First-principles data

PBEsol gives the band of the O-H stretch of weakly hydrogen-bonded OH bonded to Si (the lower in wavenumber of 2 such; 2 modes per cell) at the reacting site before the step O-H* + SiPh(OMe)3 → O-SiPh(OMe)2* + MeOH on (101)-oriented alpha-cristobalite SiO2 with 4.9 Q3 Si-OH surface sites per nm² (slab model with a cell area of 1.6 nm²) a mean length of the bonds involved in the stretch of 0.985 Å. rev-vdW-DF2 gives the band of the Si-H stretch of SiH bonded to Ge and two Si (one mode per cell) at the reacting site after the step Ge2H6(g) → Ge2H5* + H* (at the two atoms of one dimer (bare Si and bare Ge)) on Si (001) (2×1 phase, H-capped elsewhere) (slab model with a cell area of 2.4 nm²) (remark: the product may have lower forms) a mean length of the bonds involved in the stretch of 1.506 Å.